diamond cubic Si (Fd-3m, cubic), (Se_Si–O_i) defect complex, charge +2, atom: Se with 4 Si at 2.43 to 2.53 Å and 1 O at 2.92 Å, part of the defect | r2SCAN ΔSCF (remark: such values missed their lab check, which had only other elements; one k-point can split like atoms by about 0.3 eV) | Se 3d BE shift due to initial-state effects, relative to the Se-on-Si defect at q = 0 1.10 eV
single-layer WSe2 with an amorphous HfO2 overlayer, Se atom (bonded to 3 W at 2.50 to 2.55 Å; 3.1 Å from the defect's centre; 1.7 Å into the monolayer WSe2 from the interface) at a Se vacancy (charge -1; spin moment 1 μB; 1.6 Å into the monolayer WSe2 from the interface) in a stack | PBEsol ΔSCF on HSE06+D3(BJ) geometries (remark: atoms' shifts narrowly missed their lab check; one small model of the interface) | initial-state Se 3d binding energy shift relative to the same atom in the defect-free structure -0.31 eV | final-state component of the Se 3d CLS vs. the same atom in the defect-free cell 0.00 eV